Simulation summary

DD-PBE0 on HSE06 geometries predicts that the Zn–Al complex (Zn_In–Al_In) in bixbyite In2O3 (charge 0, spin 1/2, on the In site with 6 O at a mean 2.18 Å and the In site with 6 O at a mean 2.19 Å, about C1 symmetry, nucleus: In with 6 O at 2.13 to 2.27 Å, 4.89 Å from the atom with the most spin) (remark: a lower, rearranged state exists; the isotropic part lacks core polarization) has an isotropic ¹¹⁵In hyperfine coupling a of -23.1 MHz and an axial ¹¹⁵In hyperfine coupling b (A∥ = a + 2b) of 0.94 MHz.